First-principles data

Crystal & Case & Functional & Remark & Result \\
\hline
Ni/Si-terminated NiSi(111) with adsorbed CH₃C(CH₃)NCCH₂ & - & rev-vdW-DF2 & - & minimum adsorbate–surface C–Ni distance 2.03 angstrom; minimum adsorbate–surface C–Si distance 1.94 angstrom; minimum adsorbate–surface N–Si distance 1.79 angstrom; d_max(C-C) within the adsorbate 1.53 angstrom; longest C–N bond in the adsorbed species 1.48 angstrom \\
CNH on Al/Ni-terminated NiAl(110) in the presence of preadsorbed CN (6.4 × 10¹⁴ cm⁻²) & in-plane cell area 0.94 nm² & rev-vdW-DF2 & the layer rearranges into a higher form than its reference, and a lower one may exist & minimum adsorbate–surface C–Ni distance 1.79 angstrom; internal C-N bond length of the adsorbate 1.18 angstrom; internal N-H bond length of the adsorbate 1.02 angstrom \\
HCHO adsorbed on Ni-terminated δ-Ni2Si(100) (axes b < a < c) & - & rev-vdW-DF2 & - & minimum adsorbate–surface C–Ni distance 1.95 angstrom; minimum adsorbate–surface O–Si distance 1.69 angstrom; internal C-H bond length of the adsorbate 1.10 angstrom; internal C-O bond length of the adsorbate 1.43 angstrom \\
CH3CH(C)NCHCNCCH adsorbed on Ni(111) & - & rev-vdW-DF2 & - & minimum adsorbate–surface C–Ni distance 1.83 angstrom; minimum adsorbate–surface N–Ni distance 1.90 angstrom; d_max(C-C) within the adsorbate 1.53 angstrom; longest C–N bond in the adsorbed species 1.49 angstrom \\